Calculated properties

| compound | space group | case | functional | remark | result | lab value |
|---|---|---|---|---|---|---|
| V$_{4}$BP$_{3}$ | P6$_{3}$/mmc, No. 194 | - | r2SCAN meta-GGA | - | bulk modulus 193 GPa | - |
| Te$_{2}$O$_{5}$ | P2$_{1}$2$_{1}$2, No. 18 | temperature: 300 | HSE06 hybrid DFT | - | lattice thermal conductivity in its best direction at 300 K by the Boltzmann equation in HSE06 8.27 W/(m K); mean lattice thermal conductivity with one isotope of each element at 300 K by the Boltzmann equation in HSE06 5.40 W/(m K); share of the heat-carrying phonons' scattering that is by four-phonon collisions at 300 K by the Boltzmann equation in HSE06 10.0 %; free path beyond which half of the heat is carried at 300 K by the Boltzmann equation in HSE06 30.9 nm; lattice thermal conductivity along a at 300 K by the Boltzmann equation in HSE06 2.31 W/(m K); lattice thermal conductivity along b at 300 K by the Boltzmann equation in HSE06 8.27 W/(m K) | - |
| Ti$_{2}$Bi$_{2}$O$_{7}$ | P4$_{1}$2$_{1}$2, No. 92 | - | r2SCANh | - | calculated band gap 3.65 eV | Ti2Bi2O7 (Fd-3m): band gap = 2.9 eV (powder) |
| ZnAgF$_{5}$ | C2/c, No. 15 | wavelength: 193 | HSE06 with independent particles, at long wavelengths | - | long-wave refractive index by independent particles on HSE06's bands 1.76; long-wave birefringence by independent particles on HSE06's bands 0.449 | - |
| CTe$_{2}$ (100) surface | Cmce, No. 64 | - | r2SCAN+rVV10 | - | ionization potential 5.25 eV | - |
| HfAg$_{2}$O$_{3}$ | R3c, No. 161 | temperature: 900, bands: hse06, carriers: electrons, doping: 19 | perturbation theory (r2SCAN) | - | electronic permittivity, as AMSET was given it 5.3 | - |
| LuCu | Pm-3m | - | r2SCAN+rVV10, for the best-conducting or the mean polarisation | above a zero of ε1 at 2.59 eV that is too damped to count | energy of the lowest plasmon for the best-conducting or the mean polarisation 11.67 eV | - |
| Ta2CN | P4/mmm | (001) surface | r2SCAN meta-GGA | - | surface energy 1.48 J/m² | - |